First-principles data

Formula & Space group & Theory & Result \\
\hline
orthorhombic BiIO$_{2}$Sr & Cmcm & r²SCAN+rVV10 & lattice thermal conductivity along a at 300 K by the Boltzmann equation in r2SCAN 4.07 W/(m K); lattice thermal conductivity along b at 300 K by the Boltzmann equation in r2SCAN 1.39 W/(m K); lattice thermal conductivity along c at 300 K by the Boltzmann equation in r2SCAN 6.10 W/(m K); free path beyond which half of the heat is carried at 300 K by the Boltzmann equation in r2SCAN 23.3 nm; mean lattice thermal conductivity with one isotope of each element at 300 K by the Boltzmann equation in r2SCAN 3.85 W/(m K); share of the heat-carrying phonons' scattering that is by four-phonon collisions at 300 K by the Boltzmann equation in r2SCAN 9.7 % \\
orthorhombic Tb$_{2}$Te$_{3}$ (terbium sesquitelluride) & Fddd & r²SCAN & lattice thermal conductivity along a at 300 K by the Boltzmann equation in r2SCAN 2.08 W/(m K); lattice thermal conductivity along b at 300 K by the Boltzmann equation in r2SCAN 2.30 W/(m K); lattice thermal conductivity along c at 300 K by the Boltzmann equation in r2SCAN 2.07 W/(m K); free path beyond which half of the heat is carried at 300 K by the Boltzmann equation in r2SCAN 70.8 nm; mean lattice thermal conductivity with one isotope of each element at 300 K by the Boltzmann equation in r2SCAN 2.16 W/(m K); share of the heat-carrying phonons' scattering that is by four-phonon collisions at 300 K by the Boltzmann equation in r2SCAN 5.2 % \\
chalcopyrite MgP$_{2}$Sn & - & r²SCAN+rVV10 & lattice thermal conductivity along a at 300 K by the Boltzmann equation in r2SCAN 17.92 W/(m K); lattice thermal conductivity along b at 300 K by the Boltzmann equation in r2SCAN 17.92 W/(m K); lattice thermal conductivity along c at 300 K by the Boltzmann equation in r2SCAN 20.27 W/(m K); free path beyond which half of the heat is carried at 300 K by the Boltzmann equation in r2SCAN 240.9 nm; mean lattice thermal conductivity with one isotope of each element at 300 K by the Boltzmann equation in r2SCAN 19.73 W/(m K); share of the heat-carrying phonons' scattering that is by four-phonon collisions at 300 K by the Boltzmann equation in r2SCAN 8.2 % \\
orthorhombic intermetallic K$_{3}$AuSn$_{4}$ & Pmmn & r²SCAN+rVV10 & lattice thermal conductivity along a at 300 K by the Boltzmann equation in r2SCAN 0.48 W/(m K); lattice thermal conductivity along b at 300 K by the Boltzmann equation in r2SCAN 0.46 W/(m K); lattice thermal conductivity along c at 300 K by the Boltzmann equation in r2SCAN 1.22 W/(m K); free path beyond which half of the heat is carried at 300 K by the Boltzmann equation in r2SCAN 16.0 nm; mean lattice thermal conductivity with one isotope of each element at 300 K by the Boltzmann equation in r2SCAN 0.72 W/(m K); share of the heat-carrying phonons' scattering that is by four-phonon collisions in r2SCAN with dispersion forces at 300 K 19.1 % \\
tetragonal K$_{2}$HgSnSe$_{4}$ (potassium mercury tin selenide) & I$\bar{4}$2m & r²SCAN & lattice thermal conductivity along a at 300 K by the Boltzmann equation in r2SCAN 0.44 W/(m K); lattice thermal conductivity along b at 300 K by the Boltzmann equation in r2SCAN 0.44 W/(m K); lattice thermal conductivity along c at 300 K by the Boltzmann equation in r2SCAN 1.16 W/(m K); free path beyond which half of the heat is carried at 300 K by the Boltzmann equation in r2SCAN 8.0 nm; mean lattice thermal conductivity with one isotope of each element at 300 K by the Boltzmann equation in r2SCAN 0.69 W/(m K); share of the heat-carrying phonons' scattering that is by four-phonon collisions at 300 K by the Boltzmann equation in r2SCAN 17.3 % \\
cubic Ca$_{6}$SnO$_{8}$ (calcium tin oxide) & Fm$\bar{3}$m & r²SCAN & lattice thermal conductivity along a at 300 K by the Boltzmann equation in r2SCAN 8.66 W/(m K); lattice thermal conductivity along b at 300 K by the Boltzmann equation in r2SCAN 8.66 W/(m K); lattice thermal conductivity along c at 300 K by the Boltzmann equation in r2SCAN 8.66 W/(m K); free path beyond which half of the heat is carried at 300 K by the Boltzmann equation in r2SCAN 57.5 nm; mean lattice thermal conductivity with one isotope of each element at 300 K by the Boltzmann equation in r2SCAN 8.77 W/(m K); share of the heat-carrying phonons' scattering that is by four-phonon collisions at 300 K by the Boltzmann equation in r2SCAN 3.7 % \\
tetragonal Cu$_{2}$BeSnS$_{4}$ (copper beryllium tin sulfide) & I$\bar{4}$2m & r²SCAN+rVV10 & lattice thermal conductivity along a at 300 K by the Boltzmann equation in r2SCAN 8.04 W/(m K); lattice thermal conductivity along b at 300 K by the Boltzmann equation in r2SCAN 8.04 W/(m K); lattice thermal conductivity along c at 300 K by the Boltzmann equation in r2SCAN 7.41 W/(m K); free path beyond which half of the heat is carried at 300 K by the Boltzmann equation in r2SCAN 149.6 nm; mean lattice thermal conductivity with one isotope of each element at 300 K by the Boltzmann equation in r2SCAN 7.94 W/(m K); share of the heat-carrying phonons' scattering that is by four-phonon collisions at 300 K by the Boltzmann equation in r2SCAN 12.1 % \\
PrHfSbO6 & P312 & r²SCAN & lattice thermal conductivity along a at 300 K by the Boltzmann equation in r2SCAN 6.93 W/(m K); lattice thermal conductivity along b at 300 K by the Boltzmann equation in r2SCAN 6.93 W/(m K); lattice thermal conductivity along c at 300 K by the Boltzmann equation in r2SCAN 5.10 W/(m K); free path beyond which half of the heat is carried at 300 K by the Boltzmann equation in r2SCAN 29.9 nm; mean lattice thermal conductivity with one isotope of each element at 300 K by the Boltzmann equation in r2SCAN 6.33 W/(m K); share of the heat-carrying phonons' scattering that is by four-phonon collisions at 300 K by the Boltzmann equation in r2SCAN 4.2 % \\
LuLi3P2 & P-3m1 & r²SCAN & lattice thermal conductivity along a at 300 K by the Boltzmann equation in r2SCAN 4.77 W/(m K); lattice thermal conductivity along b at 300 K by the Boltzmann equation in r2SCAN 4.77 W/(m K); lattice thermal conductivity along c at 300 K by the Boltzmann equation in r2SCAN 3.48 W/(m K); free path beyond which half of the heat is carried at 300 K by the Boltzmann equation in r2SCAN 42.7 nm; mean lattice thermal conductivity with one isotope of each element at 300 K by the Boltzmann equation in r2SCAN 4.40 W/(m K); share of the heat-carrying phonons' scattering that is by four-phonon collisions at 300 K by the Boltzmann equation in r2SCAN 8.4 % \\
triclinic HfZr$_{3}$O$_{8}$ (hafnium zirconium oxide) & P1 & r²SCAN & lattice thermal conductivity along a at 300 K by the Boltzmann equation in r2SCAN 7.81 W/(m K); lattice thermal conductivity along b at 300 K by the Boltzmann equation in r2SCAN 8.80 W/(m K); lattice thermal conductivity along c at 300 K by the Boltzmann equation in r2SCAN 7.74 W/(m K); free path beyond which half of the heat is carried at 300 K by the Boltzmann equation in r2SCAN 44.3 nm; mean lattice thermal conductivity with one isotope of each element at 300 K by the Boltzmann equation in r2SCAN 8.16 W/(m K); share of the heat-carrying phonons' scattering that is by four-phonon collisions at 300 K by the Boltzmann equation in r2SCAN 2.5 % \\
zinc rhodate spinel & - & r²SCAN & lattice thermal conductivity along a at 300 K by the Boltzmann equation in r2SCAN 52.40 W/(m K); lattice thermal conductivity along b at 300 K by the Boltzmann equation in r2SCAN 52.40 W/(m K); lattice thermal conductivity along c at 300 K by the Boltzmann equation in r2SCAN 52.40 W/(m K); free path beyond which half of the heat is carried at 300 K by the Boltzmann equation in r2SCAN 181.8 nm; mean lattice thermal conductivity with one isotope of each element at 300 K by the Boltzmann equation in r2SCAN 54.58 W/(m K); share of the heat-carrying phonons' scattering that is by four-phonon collisions at 300 K by the Boltzmann equation in r2SCAN 6.6 % \\
tetragonal Be$_{5}$Se$_{2}$Te$_{3}$ & I$\bar{4}$m2 & r²SCAN & lattice thermal conductivity along a at 300 K by the Boltzmann equation in r2SCAN 41.85 W/(m K); lattice thermal conductivity along b at 300 K by the Boltzmann equation in r2SCAN 41.85 W/(m K); lattice thermal conductivity along c at 300 K by the Boltzmann equation in r2SCAN 22.37 W/(m K); free path beyond which half of the heat is carried at 300 K by the Boltzmann equation in r2SCAN 116.9 nm; mean lattice thermal conductivity with one isotope of each element at 300 K by the Boltzmann equation in r2SCAN 48.12 W/(m K); share of the heat-carrying phonons' scattering that is by four-phonon collisions at 300 K by the Boltzmann equation in r2SCAN 6.2 % \\
tetragonal Ga$_{2}$GeSe & I$\bar{4}$2d & r²SCAN+rVV10 & lattice thermal conductivity along a at 300 K by the Boltzmann equation in r2SCAN 10.77 W/(m K); lattice thermal conductivity along b at 300 K by the Boltzmann equation in r2SCAN 10.77 W/(m K); lattice thermal conductivity along c at 300 K by the Boltzmann equation in r2SCAN 10.20 W/(m K); free path beyond which half of the heat is carried at 300 K by the Boltzmann equation in r2SCAN 92.1 nm; mean lattice thermal conductivity with one isotope of each element at 300 K by the Boltzmann equation in r2SCAN 10.85 W/(m K); share of the heat-carrying phonons' scattering that is by four-phonon collisions at 300 K by the Boltzmann equation in r2SCAN 10.7 % \\
monoclinic MoO$_{2}$Br$_{2}$ (molybdenum dioxydibromide) & Cc & r²SCAN+D4 & lattice thermal conductivity along a at 300 K by the Boltzmann equation in r2SCAN 0.66 W/(m K); lattice thermal conductivity along b at 300 K by the Boltzmann equation in r2SCAN 2.49 W/(m K); lattice thermal conductivity along c at 300 K by the Boltzmann equation in r2SCAN 3.34 W/(m K); share of the heat-carrying phonons' scattering that is by four-phonon collisions at 300 K by the Boltzmann equation in r2SCAN 18.2 %; free path beyond which half of the heat is carried at 300 K by the Boltzmann equation in r2SCAN 4.9 nm; mean lattice thermal conductivity with one isotope of each element at 300 K by the Boltzmann equation in r2SCAN 2.14 W/(m K) \\
orthorhombic Rb$_{2}$PdO$_{2}$ (rubidium palladium oxide) & Immm & r²SCAN & lattice thermal conductivity along a at 300 K by the Boltzmann equation in r2SCAN 11.76 W/(m K); lattice thermal conductivity along b at 300 K by the Boltzmann equation in r2SCAN 2.24 W/(m K); lattice thermal conductivity along c at 300 K by the Boltzmann equation in r2SCAN 1.17 W/(m K); free path beyond which half of the heat is carried at 300 K by the Boltzmann equation in r2SCAN 7.8 nm; mean lattice thermal conductivity with one isotope of each element at 300 K by the Boltzmann equation in r2SCAN 5.12 W/(m K); share of the heat-carrying phonons' scattering that is by four-phonon collisions at 300 K by the Boltzmann equation in r2SCAN 17.0 % \\
trigonal CdZn$_{3}$O$_{4}$ (cadmium zinc oxide) & P3m1 & r²SCAN & lattice thermal conductivity along a at 300 K by the Boltzmann equation in r2SCAN 15.49 W/(m K); lattice thermal conductivity along b at 300 K by the Boltzmann equation in r2SCAN 15.49 W/(m K); lattice thermal conductivity along c at 300 K by the Boltzmann equation in r2SCAN 6.96 W/(m K); free path beyond which half of the heat is carried at 300 K by the Boltzmann equation in r2SCAN 31.0 nm; mean lattice thermal conductivity with one isotope of each element at 300 K by the Boltzmann equation in r2SCAN 13.42 W/(m K); share of the heat-carrying phonons' scattering that is by four-phonon collisions at 300 K by the Boltzmann equation in r2SCAN 15.0 % \\